First-principles data

At the r2SCAN level, BaLa$_2$In$_2$O$_7$ (P4$_2$/mnm, No. 136) (300 K) shows a lattice thermal conductivity along the a axis within a single 100 nm grain of 2.0 W/(m K), a grain-interior phonon thermal conductivity parallel to b at 100 nm grain size of 2.0 W/(m K) and a lattice thermal conductivity along the c axis within a single 100 nm grain of 1.6 W/(m K).
According to r²SCAN and r²SCAN+rVV10, Ba$_3$OS$_2$ (P$\bar{3}$m1, No. 164) has a wavenumber of the highest-lying longitudinal polar phonon of 331 cm^-1.
According to r2SCAN, BaZn3Sn4O12 (Im-3) (at 600 K) has a lattice thermal conductivity of 3.3 W/(m K), a phonon thermal conductivity of the isotopically pure crystal of 3.4 W/(m K), a phonon thermal conductivity κ$_{ph}$ in grains of size 100 nm of 2.8 W/(m K), a thermal diffusivity of the lattice of 1.0 mm²/s, a constant-volume heat capacity of 3.28 MJ/(m³ K) and a heat-capacity-weighted relative anharmonic linewidth (% of phonon frequency) of 4.5.
At the r2SCAN level, Ag$_2$FeGeSe$_4$ (Pmn2$_1$, No. 31) (remark: without LO-TO splitting) shows a highest optical phonon frequency at Γ of 266 cm^-1.